amorphous SiO2 with 4.1 OH per nm², reaction MoF6 → MoF5* + F* at a full inhibitor layer of ethanol (bound by EtOH + OH* → C2H5O* + H2O; 3.4 per nm²), less one molecule per cell,, 1.45 nm² cell by r2SCAN+rVV10 (remark: one patch of a glass that a learned potential made; the slab has a lower form) => Bader charge of the reacting Si atom at the transition state 3.36 e, Bader charge of the reacting O atom at the transition state -1.14 e, Bader charge of the reacting Mo atom at the transition state 3.15 e, Bader charge of the reacting F atom at the transition state -0.83 e